DFT results

Formula & Space group & Method & Remark & E$_{mix}$ (ref. Sn$_4$S$_3$Se$_3$Te$_2$ and Sn$_4$O$_3$Se$_3$Te$_2$, both Pm) [meV/atom] \\
\hline
O$_2$SSe$_3$Sn$_4$Te$_2$ & Pm, No. 6 & PBEsol & doubtful: it includes the strain energy of another functional's geometry & 4.394 \\